Calculated properties

Nb3S4 (#176), Se_S (6-fold site), 1 out of 16
functional: PBEsol
remark: doubtful
average DOS within approximately ±0.4 eV of the Fermi level: 0.385 states/eV per atom

K2NiF4-type VSr2O4, (001)-oriented surface, 18.9 Å slab
functional: r2SCAN+rVV10
average DOS within approximately ±0.2 eV of the Fermi level: 0.322 states/eV per atom
spin polarization around the Fermi energy: 98.07 %
highest spin moment of any atom: 1.016 μB

indium nitride, (11-20)-oriented slab, thickness ≈ 7 Å, Sc substituted for the outermost In
functional: PBE
ionization potential (IP): 3.51 eV

GeBi2Te4 (R3m)
functional: rVV10
E_form: -0.18 eV atom⁻¹
experiment: GeBi2Te4 (R-3m): formation enthalpy = -114 kJ/mol